Simulation summary

* PbSnO₂ [P4mm], isolated sheet, 3-layer slab: rev-vdW-DF2 (remark: doubtful) IP 5.6 eV
* Mg₃Au [P6₃/mmc], copper dopant on a magnesium site (11-fold site), -0.8% (0001) epitaxial strain, dopant fraction 1/24: DFT-PBE density of states N(E) averaged over approximately E_F ± 0.4 eV 0.318 states/eV per atom
* In₄AlGaN₆ [Cm], neutral indium monovacancy (site 1 of 4), 36-site supercell: DFT (LDA) net spin magnetisation per cell 2.995 μB, largest atomic spin magnetic moment 0.710 μB
* Co₂Al₅ [P6₃/mmc]: DFT (LDA) (remark: doubtful: the average over energy may be far from the value at the Fermi level itself, and can even change the other way) density of states N(E) averaged over approximately E_F ± 0.4 eV 0.283 states/eV per atom
* Ni6In2BiSb [Pmm2]: PET-OMat-S (machine-learned potential) E_form 0.0 eV atom⁻¹
* LaSiGeTaO₈ [I4̄m2]: MACE-MPA-0 (machine-learned potential) E_form -2.7 eV atom⁻¹
* vacancy-ordered double perovskite Cs₂TeBr₆ [Fm3̄m]: DFT-PBE ε_∞ (isotropic average) 3.618, static refractive index n(0) averaged over directions 1.902, linear birefringence (e-ray index minus o-ray index) 0.000
* PtNiSi₂ [Pmn2₁], iron dopant on a platinum site, 25% Fe substitution: DFT-PBE length of lattice vector a 3.457 Å, b-axis lattice constant 5.307 Å, length of lattice vector c 5.835 Å, average of the 10 shortest interatomic distances from the doping site 2.501 Å, change in average atomic volume -3.634 %
* HfSSe [C2/m], isolated sheet, 2-layer slab: DFT (LDA) electron affinity 5.4 eV
* (112̄0) ordered ZnS₀.₅Se₀.₅ surface [R3m], 3.9-Å-thick slab: RPBE IP 5.8 eV
* (112̄0) MoN surface [P6₃/mmc], 5.7-Å-thick slab: DFT-PBEsol (remark: doubtful: it includes the strain energy of another functional's geometry) surface energy γ 2.7 J m⁻²
* AlBN₂ [R3m], carbon dopant on a nitrogen site (site 4 of 4), 1 out of 16: DFT-PBE substitution energy E_sub 3.4 eV
* WMoO6 [P4cc]: DFT-HSE06 calculated bandgap energy 1.9 eV
* (100) LaFePtSi₂ surface [I4̄m2], 4.1-Å-thick slab: DFT-PBE (remark: doubtful) average nearest-neighbour interatomic distance 2.374 Å, film thickness t from the outermost nuclear positions 2.644 Å, shortest nearest-neighbor distance 2.320 Å
* LuScSi₂O₇ [C2], neutral oxygen monovacancy (site 3 of 4), 33-atom supercell, elemental reference states: DFT-PBEsol (remark: doubtful: it includes the strain energy of another functional's geometry) energy of formation 5.7 eV
* NiSi₃P₄ [I4̄2m], indium dopant on a silicon site (site 2 of 2), 1 out of 12: DFT-r2SCAN substitution energy E_sub 0.6 eV
* (010) ScCu₃In₂O₆ surface [C2/m], 9.8-Å-thick slab: r2SCAN+rVV10 calculated direct band gap 0.839 eV
* PdCdO₃ [Cc]: SevenNet-l3i5+D3(BJ) (machine-learned potential) cell volume per atom 14 Å3/atom
* Si2CGe [P3m1], neutral Ge-on-Si antisite (4-fold site), 36-atom cell: DFT-r2SCAN average outward relaxation of the first-neighbor shell around the defect 0.051 Å, maximum atomic displacement in the host lattice 0.061 Å
* InGaZnO₄ [R3m], aluminum dopant on a zinc site, 1 out of 4: DFT (LDA) (remark: doubtful: it includes the strain energy of another functional's geometry) substitution energy E_sub -2.8 eV
* Ti₂N₂O [Cmc2₁]: DFT (LDA) calculated bandgap energy 2.0 eV
* LaCuOSe [P4/nmm], neutral lanthanum monovacancy, 32-site supercell: DFT-PBE average outward relaxation of the first-neighbor shell around the defect 0.241 Å, maximum atomic displacement in the host lattice 0.242 Å
* wurtzite ZnO [P63mc], (10-10) surface, 11.2 Å film: HSE06@PBE electron affinity 4.8 eV; vs lab value: electron affinity 4.6 eV (single crystal, (10-10) face, sputtered and annealed, extrapolated to time zero after annealing, ARUPS)
* Al₄AsP₃O₁₆ [I4̄]: DFT-PBEsol E_form -2.5 eV atom⁻¹
* Si5C3Ge2 [Cm], P substituting for Si (site 5 of 5), 1 in 15: DFT (LDA) (remark: doubtful: it includes the strain energy of another functional's geometry) substitution energy E_sub 0.2 eV
* YF₃ [Pm3̄m], indium dopant on an yttrium site, 1 out of 8: DFT-PBEsol substitution energy E_sub 6.5 eV
* Sn₃PtSe₇S [Cm]: DFT-r2SCAN (remark: doubtful: it includes the strain energy of another functional's geometry) E_form -0.5 eV atom⁻¹
* Sc2GaAl2N5 [Imm2]: PET-OMat-S (machine-learned potential) Debye temperature derived from elastic moduli 620.0 K
* InAl2GaAs3Sb [Cm], (010) surface, 6.2 Å film: DFT-r2SCAN IP 5.3 eV
* TaRhTe₂S₂, isolated sheet: RPBE WF 4.6 eV
* HfWO₅ [Pm], neutral interstitial tungsten, 28-site supercell: PW91 density of states N(E) averaged over approximately E_F ± 0.4 eV 0.301 states/eV per atom
* Mg₂GeSiN₄ [Pc], indium dopant on a germanium site, 1 out of 4: PBE+D3 net spin magnetisation per cell 1 μB, largest atomic spin magnetic moment 0.152 μB